Calculated properties

[transition-state theory on RPBE] isolated W adatom on Cu(100) with 25% Cr in the top layer (remark: not checked against measurements; the adatom is metastable, as it's lower once it enters or rearranges the surface; functionals disagree on its spin; the added element's arrangement is assumed; the prefactor is assumed, and may be tenfold off): rate constant k_ex(25 °C) per path for exchange with a surface atom = 870 s⁻¹, rate constant k_ex(100 °C) per path for exchange with a surface atom = 100000 s⁻¹, rate constant k_ex(250 °C) per path for exchange with a surface atom = 2.6e+07 s⁻¹, rate constant k_ex(400 °C) per path for exchange with a surface atom = 6.1e+08 s⁻¹